Calculated properties

Crystal; Space group; Method; Mean electron mass [electron masses]
tetragonal Pb2ZrHfO6; I4/m; GGA-PBE; 0.29